Calculated properties

Crystal  Symmetry  System  Method  Remark  Formation energy (EF = Eg/2) [eV]
Ba₆Nb₄O₁₈Sn  #166  W_Nb, site 6c at 0 0 0.45, in the growth that favours it most  r²SCAN with HSE06 band edges  further charges may be stable  -0.89
Ag₂GeMgO₄  #82  Al_Ge, in equilibrium with the phases into which the crystal would decompose  r²SCAN with HSE06 band edges  -  1.48